{"formula": "V_Ge near the SiO₂/Si₀.₂₅Ge₀.₇₅(001) interface (Si₀.₂₅Ge₀.₇₅ strain-relaxed)", "case": "6.1 Å deep in Si₀.₂₅Ge₀.₇₅ from interface 2, site coordinated by 3 Ge and 1 Si", "xc": "r²SCAN", "remark": "one site in one model; a nearby site is lower; a lower state of another sort isn't counted; the same calculation in HSE06 missed its lab check", "transition level above valence band of Si0.25Ge0.75 (-1/-2) [eV]": 0.38}